Computed values

[PBEsol on r2SCAN+rVV10 geometries] ferroelectric orthorhombic (Pca2_1) Hf0.5Zr0.5O2(001) sandwiched between RuAl(110) electrodes under short-circuit conditions, 8 cation planes thick, ordered alloy, CsCl-type RuAl strained to fit the film, abrupt single-domain model, polarization counted from cubic fluorite, with 1/2 O removed and 1/2 F added for each outermost cation at its top interface (remark: not checked against measurements): ferroelectric modulation of the two-interface mean electron barrier (P↑ minus P↓) = 0.32 eV, energy of the up-polarized state relative to the down-polarized state = -0.24 J/m²
[HSE06 ΔSCF on r2SCAN geometries] amorphous Ga-Zn-O with Ga:Zn = 5:1, O atom (of a hydroxyl; neighbours Ga at 2.03 Å (which has 4 O), Ga at 2.10 Å (5 O), Zn at 2.36 Å (5 O); H at 0.981 Å; 0.98 Å from the defect) at interstitial H (charge +1; as a hydroxyl; nearest metals Ga at 2.4 Å, Ga at 2.4 Å, Ga at 2.5 Å, Ga at 2.9 Å and Zn at 3.1 Å) (remark: a learned potential made the glass; without the cell's charged background, about 0.2 eV higher per unit of positive charge): EB(O 1s) − ⟨EB(O 1s, defect-free film)⟩ = 1.37 eV
[HISS] zincblende aluminum arsenide (F-43m), missing aluminum atom (V_Al), overall spin moment 1 μB when the defect charge is -2, 0 μB when it is -3 (remark: such barriers missed their lab check, and real ones can be far lower): classical electron capture barrier at charge -2 from the configuration coordinate diagram = 0.08 eV, Marcus barrier for conduction-band electron capture by the -2 charge state = 0.09 eV, ΔEb for h⁺ capture (Marcus), initial charge state -3 = 1.06 eV
[HSE06 (relaxed in HSE06) + transition-state theory with r2SCAN prefactors] O_i in a-In-Ga-Zn-O (In:Ga:Zn = 1:1:4), average over sites (remark: a learned potential made the glass; not checked against measurements; it may sooner change its charge at most sites; a lower hop is often missed): log₁₀ of the minimum-barrier O–O bond-hopping rate to another pair of O (per s), charge 0, at 100 °C = -5.4, log₁₀ of the minimum-barrier O–O bond-hopping rate to another pair of O (per s), charge 0, at 250 °C = -0.1, log₁₀ of the minimum-barrier O–O bond-hopping rate to another pair of O (per s), charge 0, at 400 °C = 2.9
[DD-PBE0 on HSE06 geometries] zincblende gallium(III) arsenide, substitutional titanium impurity at the gallium site (Ti_Ga), charge 0, spin 1/2, about D2d symmetry, nucleus: Ga with 4 As at 2.45 to 2.46 Å, 4.01 Å from the atom with the most spin, mean of 4 alike (remark: the isotropic part lacks core polarization): gallium-69 contact hyperfine constant = 0.92 MHz, anisotropic part (A∥ − a_iso)/2 of the ⁶⁹Ga hyperfine interaction = -0.70 MHz
[r2SCAN+rVV10//rev-vdW-DF2] reaction SiCl3F* → SiCl2F* + Cl* on Si-terminated ZrSi2(021) (axes c < a < b) (remark: the same calculation in rev-vdW-DF2 missed its lab check; DFT didn't follow the whole path): reaction barrier measured from the adsorbed reactant = 0.29 eV, TS energy vs. gas-phase reactant = -0.07 eV
[r2SCAN ΔSCF] amorphous In-Ga oxide (In:Ga = 3:1), nearest metal to an H on metal at interstitial H (charge -1) (remark: not checked against measurements; a learned potential made the glass; without the cell's charged background, about 0.2 eV higher per unit of positive charge; some sites include a lasting rearrangement of the glass; most sites probably have a lower form): site-averaged Ga 2p CLS (8 Ga sites, site BE minus mean Ga BE in the defect-free film) = -0.31 eV, Ga 2p binding energy minus its mean value in the defect-free film (minimum over 8 Ga sites) = -0.61 eV, Eb(Ga 2p, highest of 8 Ga sites) − Eb(Ga 2p, defect-free film mean) = 0.07 eV, ΔEB(Ga 2p) averaged over the 4 sites with a first coordination shell of 3 O and 1 H, measured from the mean Ga value in the film without defects = -0.17 eV, ΔEB(Ga 2p) averaged over the 4 sites with a first coordination shell of 4 O and 1 H, measured from the mean Ga value in the film without defects = -0.44 eV
[r2SCAN+rVV10] Si0.5Ge0.5(100)-(2×1), with one Cl on each dimer atom, etch step (*Ge)SiCl3 + H(g) → *Ge• + SiHCl3(g) (H• breaking the last Si-Ge back bond, from the Si side; once the site has reacted with 2 Cl2), at a site with one Si that starts bonded to Cl at 2.07, Cl at 2.07, Cl at 2.08, Cl at 2.69 and Ge at 2.55 Å, whose 2.55 Å bond breaks, 1.22 nm² cell (remark: includes the strain of a crowded layer; may include the relief of strain in an etched pit; one random arrangement of the alloy; other bonds change too): ZPE correction to the reaction energy (separated reactants → separated products) = 0.22 eV
[r2SCAN+rVV10] bare monoclinic HfO2(-111), reaction SiMe2(NMe2)2 → SiMe2(NMe2)* + NMe2* (dissociative adsorption), 1.31 nm² cell (remark: this method missed its lab check on barriers): surface reaction barrier from the adsorbed reactant, E_act = 0.48 eV, energy barrier of the reverse step = 0.52 eV, ΔE‡_overall, largest rise from any state to a subsequent one = 0.48 eV
[PBEsol + non-self-consistent spin-orbit coupling on rescaled r2SCAN geometries] Al3Pt2 (P-3m1), freestanding [2-1-10]-oriented nanowire, 0.98 nm in diameter,, 20-atom Al12Pt8 repeat unit (remark: partly reconstructed from the ideal cut): g(EF), electronic density of states per atom at the Fermi level = 0.512 states/(eV atom)
[PBEsol ΔSCF on r2SCAN+rVV10 geometries] hydroxylated α-Al2O3 (0001) facet with bridge-bonded OH at a surface concentration of 15.3/nm², C atom (in C3H8AlO2; bonded to H, O and 2 C) of the adsorbed product of the step O-AlMe(OiPr)* + H2O → O-Al(OH)(OiPr)* + CH4 (earlier: AlMe2(OiPr) monomer binds at O-H and loses Me as CH4), θ = 0.73 nm⁻² (remark: not checked against measurements; the product may have lower forms): C 1s BE shift from gas-phase DMAI (reference atom: C bonded to H, O and 2 C) = -1.59 eV
[r2SCAN meta-GGA] aluminum nitride (P6_3mc), ordered alloy with scandium at a site fraction x = 1/6 on the aluminum sublattice, WZ structure, P31m Al5ScN6 cell, charge state q = 0 (remark: good to about 1 Å³): misfit volume per Sc solute atom with respect to the pure host = 6.9 Å^3
[r2SCAN on r2SCAN+rVV10 geometries] clean monoclinic ZrO2(-111) slab, surface Zr atom (bonded to 7 O, and to F of the adsorbate; 1.4 Å below the adsorbate-free surface's top heavy atom) beside reacted CF2 (split into CF (on O and Zr) and F (on Zr)), θ = 0.75 nm⁻² (remark: other products may be lower): Q_Bader of Zr (ground state) = 2.64 e, atoms-in-molecules (AIM) charge on Zr with the core vacancy present and its charge counted = 2.69 e
[optB88-vdW//rev-vdW-DF2] reaction AlH3(N(CH3)3)* → AlH2(N(CH3)3)* + H* on Ir(111) precovered with 1.9 hfac per nm², 1.61 nm² cell, hfac: hexafluoroacetylacetonate (remark: the same calculation in rev-vdW-DF2 missed its lab check on clean surfaces' barriers): TS energy vs. gas-phase reactant = -4.68 eV
[HSE06 hybrid DFT] rutile SnO2 (P42/mnm), Y on Sn's site, net spin 1 μB at charge 0 and 0 μB at charge -1 (remark: from an extrapolated curve; such barriers missed their lab check, and real ones can be far lower): Marcus barrier for conduction-band electron capture by the 0 charge state = 0.29 eV, classical barrier to hole trapping by the defect in charge state -1, from configuration-coordinate curves = 0.07 eV, ΔEb for h⁺ capture (Marcus), initial charge state -1 = 0.08 eV
[rev-vdW-DF2//r2SCAN+rVV10] β-Si3N4(0001) with 6.0 NH2 and 6.0 NH per nm², reaction N-H* + LaCp3 → N-La(C5H5)2* + CpH (first ligand exchange), 1.50 nm² cell (remark: not checked against measurements): E_ads before reaction (negative = bound) = -1.05 eV, energy of reaction ΔEr (reactants and products both separated) = 0.72 eV, E(separated products) − E(separated reactants) at the best site found = 0.35 eV, reaction energy from isolated reactants to adsorbed products (before desorption) = 0.28 eV, energy required to desorb the gaseous product = 0.44 eV
[HSE06 on r2SCAN geometries] amorphous In-Ga-O with In:Ga = 1:2, O atom (bonded to 2 In and 1 Ga; 2.91 Å from the defect) at interstitial H (charge -1; as a hydroxyl; nearest metals Ga at 2.5 Å, Ga at 2.6 Å, In at 2.7 Å, In at 3.2 Å and Ga at 3.2 Å) (remark: such values missed their lab check; a learned potential made the glass; metals trap two of the electrons, and in HSE06 such forms are almost never as stable as charge +1): ¹⁷O quadrupolar coupling constant C_Q = 6.22 MHz
[PBEsol ΔSCF on r2SCAN+rVV10 geometries] W(110) (clean surface), Ta atom (bonded to 5 N, and to 3 W of the surface) of intact adsorbed Ta(NMe2)5, θ = 0.88 nm⁻² (remark: its lab check passed, but had no case like this; partly dissociated, with a bond stretched by over 18%; its calibration, in a metal, may not carry over; at best metastable, as a reacted form is lower; less sure for a transition metal in a compound): binding energy of the Ta 4f7/2 photoemission line (zero at the Fermi level, calibrated using one measured line) = 23.61 eV
[optB88-vdW//rev-vdW-DF2] adsorbed CH3N(CH3)CH2CH2NCH on Al-terminated Ni2Al3(10-11) (remark: the same calculation in rev-vdW-DF2 missed its lab check): ΔE_form with CH4, NH3 and H2 gases as the energy reference = 3.06 eV
[LAK on r2SCAN geometries] amorphous In-Ga oxide (In:Ga = 1:5), Ga atom (neighbours O at 1.85, 1.86 and 1.97 Å; H at 1.52 Å; nearest metal Ga at 2.99 Å; 1.52 Å from the defect) at interstitial H (charge -1; as H on metal; nearest metals Ga at 1.5 Å, Ga at 2.6 Å, Ga at 2.7 Å, In at 2.8 Å and Ga at 3.1 Å) (remark: such values missed their lab check; a learned potential made the glass; usually not the lowest form at this charge; includes a lasting rearrangement of the glass): ⁷¹Ga NMR quadrupolar coupling parameter C_Q = 36.2 MHz, electric field gradient asymmetry parameter = 0.82
[B3LYP-D4/C-PCM] intermediate of the aqueous In(OH)2(H2O)-OIn(OH)2(H2O) + H2PO4⁻ reaction (In–O cleavage, In2O3 cluster model), 3 further explicit waters, etchant at 1 mol/L, a path on which the metal first binds the new group; at this point: with the bond whole and a new group other than water on the metal: d(In–O) for the bond to the leaving group = 2.178 Å
[r2SCAN meta-GGA] Li-Zr co-doped wurtzite GaN with 8.33% Li and 16.7% Zr on the cation sites, cell and ions relaxed to zero stress, single Ga36Zr8Li4N48 SQS cell (remark: not checked against measurements): κ⊥ (static, perpendicular to c, fixed strain) = 11.06, static dielectric constant along c at fixed strain = 13.42
[rev-vdW-DF2] tungsten diselenide (P6_3/mmc), 2H, (10-10)[-12-10] shear, all other stress components relaxed: τ_true at shear strain γ = 1.4% = 1.05 GPa, τ_true at shear strain γ = 3.5% = 2.60 GPa, τ_true at shear strain γ = 7% = 4.99 GPa, τ_true at shear strain γ = 10.5% = 6.96 GPa, τ_true at shear strain γ = 14% = 8.38 GPa, τ_true at shear strain γ = 17.5% = 9.14 GPa
[HSE06 hybrid DFT] Si2N2O (Cmc21), P on Si's site next to P on Si's site, in its lowest form at each charge (remark: the pair may not be bound; not checked against measurements): charge-state +2 relaxation volume, Fermi level pinned to the valence band edge = -15.0 Å^3, relaxation volume ΔV_rel of the +2 charge state, Fermi energy at the conduction band edge = 3.5 Å^3, dE_f/dε_∥ ((001) biaxial strain, tension positive, charge state +2, EF = E_VBM) = 238 meV/%, formation energy strain slope, uniaxial tension ∥ [100], q = +2, EF − E_VBM = 0 = 112 meV/%